Calculations on a C atom (bonded to 2 H, C and Zn) of intact adsorbed ZnEt2 on hydroxylated m-ZrO$_2$(-111) at a bridging OH coverage of 4.5 nm⁻² (coverage 0.75 per nm²) with PBEsol ΔSCF on r2SCAN+rVV10 geometries (remark: not checked against measurements; a bond of the surface opens) yield a core-level binding-energy shift of C 1s with respect to C bonded to 2 H, C and Zn in ZnEt2 vapor of -1.51 eV.
Calculations on the AbC BcA-stacked ZrSSe/SnS$_2$ heterobilayer with ZrSSe on top, ordered Se-Zr-S from the bottom (sites lettered from the bottom, anions in capitals, strained to a common lattice) with rev-vdW-DF2 with spin-orbit coupling (remark: not checked against measurements) yield an E$_{VBM}$(Γ) − E$_{vac}$ (top side) of -5.825 eV, a layer-projected weight of the valence band maximum (VBM) on layer 1 from the bottom of 0.00 %, a layer-projected weight of the valence band maximum (VBM) on layer 2 from the bottom of 100 %, a conduction band edge at M with respect to the vacuum level above the slab of -5.467 eV, a layer 1 character of the conduction-band minimum (bottom layer = 1) of 50 % and a layer 2 character of the conduction-band minimum (bottom layer = 1) of 50 %.
Calculations on a-InGaZnO$_4$ with interstitial H (mean over samples) with DD-PBE0 + transition-state theory with r2SCAN prefactors (remark: a learned potential made the glass; the activation energy is too high, to judge by measurements) yield a log10 D (cm²/s) at 100 °C, q = +1 of -18.6 and a log10 D (cm²/s) at 200 °C, q = +1 of -15.0.
With LAK on r2SCAN geometries, we obtain for an O atom (bonded to 3 Ga and 1 Zn; 3.79 Å from the defect) at interstitial H (charge -1; as H on metal; nearest metals Ga at 1.7 Å, Ga at 1.8 Å, Zn at 2.7 Å, Zn at 3.0 Å and Ga at 3.1 Å) in amorphous Ga-Zn oxide (Ga:Zn = 2:1) (remark: such values missed their lab check; a learned potential made the glass; usually not the lowest form at this charge; the sign means little, as η is near 1) a NQCC C_Q for ¹⁷O of 3.62 MHz.
With HSE06 on r2SCAN geometries, we obtain for a Ga atom (bonded to 5 O; 2.40 Å from the defect) at an O vacancy holding two H (charge +2; as one H on metal and a hydroxyl; the missing O was bonded to 3 In and 1 Ga; nearest metals Ga at 2.0 Å, In at 2.1 Å, In at 2.2 Å, In at 2.4 Å and In at 3.6 Å) in amorphous indium gallium oxide with an atomic In:Ga ratio of 3:1 (remark: such values missed their lab check; a learned potential made the glass) a ⁷¹Ga quadrupole coupling C_Q (eQV_zz/h) of 11.9 MHz.
With r2SCAN+rVV10, we obtain for the reaction O-SiH2Me* + O3 → O-SiHMe(OOOH)* (oxidant's insertion; following O-H* + SiH3Me → O-SiH2Me* + H2; the grafted Si is bonded to one O of the surface) on α-cristobalite SiO$_2$(101) with single silanols (one OH per surface Si) at 4.9 per nm² (1.63 nm² cell) (remark: not checked against measurements; one determinant describes ozone poorly) an activation barrier relative to the adsorbed state of 0.22 eV, an E$_{TS}$ relative to separated reactants of -0.16 eV, a barrier for the reverse reaction of 3.56 eV and an overall reaction barrier, maximum energy rise from any state to a subsequent state of 0.22 eV.
With dielectric-dependent r2SCAN hybrid on r2SCAN geometries, we obtain for C on an interstitial site at the Shockley partial with a 90° angle between Burgers vector and dislocation line in C (carbon) (space group Fd-3m) (Burgers vector 1/6⟨112⟩, line along ⟨110⟩, glide plane (111), core structure: glide set, with the double-period reconstruction, one defect per 10.1 Å of line) (remark: the same calculation in r2SCAN missed its lab check in Si) a segregation energy to the dislocation for charge state 0, sign chosen so that positive means attraction of 7.43 eV.
Calculations on an added F atom (bonded to 1 Al at 1.71 Å and 1 Ta at 2.18 Å with an angle of 141°; 2.0 Å into the amorphous Al2O3 from the electrode's outer plane) at interstitial F (2.0 Å into the amorphous Al2O3 from the electrode's outer plane) in a stack of TaN(001)/amorphous Al$_2$O$_3$/TaN(001) with an excess of 4.8 O atoms nm⁻² with r2SCAN ΔSCF (remark: atoms' shifts narrowly missed their lab check; one small model of the interface; the stack has a lower, rebuilt form; the oxide's binding energies are probably too high) yield a Fermi-level-referenced F 1s binding energy (calibrated with one measured line) of 686.31 eV.
With RPBE//r2SCAN+rVV10, we obtain for the reaction O-H* + O-GaMe2* → (O)2GaMe* + CH4 (later ligand exchange; following O-H* + GaMe3 → O-GaMe2* + CH4; the grafted Ga is bonded to two O of the surface) on hydroxylated m-HfO$_2$(001) with 7.6 bridging OH per nm² (1.06 nm² cell) (remark: r2SCAN+rVV10 missed its lab check on barriers; may be largely strain) an activation energy of 1.46 eV and an activation barrier for the reverse reaction, starting from the adsorbed products of 1.53 eV.
Calculations on Ni interstitial at a threading edge dislocation in GaN (gallium nitride) (space group P6$_3$mc) (Burgers vector 1/3⟨11-20⟩, line along [0001], glide plane (1-100), core structure: 8 ring, one defect per 10.4 Å of line) with DFT (r2SCAN) (remark: an electronic state is unsure) yield a Ni nearest-neighbour distance at the dislocation core (q = +1) of 1.94 Å, a Loewdin partial charge of the nickel atom at the dislocation core, for overall defect charge +1 of 0.90 e, a Hirshfeld magnetic moment of Ni at the dislocation core in charge state +1 of 0.87 Bohr magnetons, a core-centre distance of the minimum-energy site, charge +1 of 1.5 Å and an excess Voronoi volume of its most stable site in the clean dislocation core, for charge state +1 of 11.1 %.
With DFT (r2SCAN), we obtain for In substituting for Si in NbSi$_2$ (niobium disilicide) (space group P6$_2$22) a QTAIM atomic charge q(In) of 0.03 e, an In magnetic moment of 0 Bohr magnetons, a V$_{rel}$ of 9.6 Å³, a minimum In-Si distance of 2.66 Å and a minimum In-Nb distance of 2.72 Å.
With DFT (r2SCAN), we obtain for grain-boundary Br in bcc Mo, S3 (111)[1-10] symmetric tilt boundary (one solute atom per 0.69 nm²) (remark: not checked against measurements) an energy change on moving the solute from a substitutional site in bulk Mo to its most stable site on either fracture surface of -6.50 eV.